DFT results

Formula & System & Method & Nearest-neighbor Co-C distance (charge state +2) [Å] & Δr(Co) from the lattice site, q = +2 [Å] & Nearest-neighbor Co-Si distance (charge state +1) [Å] & Δr(Co) from the lattice site, q = +1 [Å] & Nearest-neighbor Co-C distance (charge state 0) [Å] & Δr(Co) from the lattice site, q = 0 [Å] \\
\hline
4H-SiC & Co-on-C substitution (CoC), at the 2a Wyckoff position with 4 Si nearest neighbours, average distance 1.89 Å & r²SCAN & 2.10 & 1.37 & 2.06 & 1.20 & 2.07 & 1.61 \\